First-principles data

- beta-Si3N4, Zn-for-Si substitution (ZnSi), charge state -2: r²SCAN average Bader charge of 4 N atoms 1.9 Å from the defect center -2.19 e, average Bader charge of 2 Si atoms 2.9 Å from the defect center 3.11 e, average Bader charge of 3 Si atoms 3.0 Å from the defect center 3.11 e, average Bader charge of 3 Si atoms 3.1 Å from the defect center 3.11 e, Q_N (Bader, single atom at r = 3.1 Å from the defect centre) -2.33 e, Q_N (Bader, single atom at r = 3.3 Å from the defect centre) -2.34 e
- SiO2(101) (α-cristobalite, single SiOH: 4.9 nm⁻²), N atom (in C4H13N2Zr; bonded to 2 C and Zr; one of 2 alike) of the adsorbed product of the step O-Zr(NMe2)3* → O-ZrH(NMe2)2* + MeN=CH2 (earlier: Zr(NMe2)4 binds at O-H and loses NMe2 as HNMe2), 0.61 nm⁻² coverage: r2SCAN on r2SCAN+rVV10 geometries (remark: the product may have lower forms) ground-state partial charge on N from Bader analysis -1.28 e, atoms-in-molecules (AIM) charge on N with the core vacancy present and its charge counted -1.20 e, Bader electrons gained by the adsorbate upon core-hole creation (overestimates the charge transfer) 0.13, highest minus lowest initial-state N 1s core-level shift (CLS) among like atoms 0.18 eV